First-principles data

Formula, Symmetry, Functional, Result
Y3Te2Se2, "C2/m, monoclinic", "Eliashberg theory (on r2SCAN's linear response, with PBEsol's spin-orbit correction)", "γ (r2SCAN, with SOC correction if any) 5.85 mJ/(mol K²); superconducting transition temperature from anisotropic Eliashberg theory in r2SCAN, including any correction for spin-orbit coupling 0.0 K; electron-phonon coupling constant 0.27; isotropic Eliashberg Tc (r2SCAN, SOC-corrected where applicable) 0.0 K; electron–phonon coupling constant times mean square phonon energy (r2SCAN, including any spin–orbit correction) 65 meV²; logarithmically averaged phonon energy ħω_log 13.3 meV"
Nb2MoB2, "P4/mbm, tetragonal", r2SCAN with the coupling to phonons, "γ (r2SCAN, with SOC correction if any) 3.76 mJ/(mol K²)"
HoPdZn, "P-62m, hexagonal", r2SCAN with the coupling to phonons, "γ (r2SCAN, with SOC correction if any) 8.14 mJ/(mol K²)"
WZnAl2, "I4/mmm, tetragonal", "Eliashberg theory (on r2SCAN's linear response, with PBEsol's spin-orbit correction)", "γ (r2SCAN, with SOC correction if any) 0.65 mJ/(mol K²); superconducting transition temperature from anisotropic Eliashberg theory in r2SCAN, including any correction for spin-orbit coupling 0.0 K; electron-phonon mass enhancement parameter λ at the r2SCAN level, after any spin-orbit coupling correction 0.06; isotropic Eliashberg Tc (r2SCAN, SOC-corrected where applicable) 0.0 K; twice the first moment of the Eliashberg function α²F(ω) 45.8 meV²; α²F-weighted log-average phonon energy from r2SCAN, including any correction for SOC 21.2 meV"